Calculated properties

palladium(II) selenide (P4_2/mmc, tetragonal), pressurized to 1.5 GPa by r²SCAN -> DOS near E_F (about ±0.2 eV) 0.281 states/eV per atom, average v_F 2.418 10⁵ m/s
SnSiO3 (R-3, rhombohedral) by PBEsol -> lowest zone-center optical phonon frequency (negative if imaginary) 119.2 cm-1, mean clamped-ion dielectric constant 4.611, average lattice thermal conductivity at room temperature 18.11 W m-1 K-1, phonon thermal conductivity perpendicular to the c-axis at room temperature 24.84 W m-1 K-1, lattice contribution to the c-axis thermal conductivity at room temperature 4.657 W m-1 K-1, isotropic average of the lattice thermal conductivity tensor at room temperature in the absence of isotopic disorder 18.69 W m-1 K-1
silver aluminium sulfide (P6_3/mmc, hexagonal) by PBEsol -> E_f -0.74 eV per atom
RbLuTe2 (R-3m, rhombohedral) by HSE12s -> calculated energy gap 2.08 eV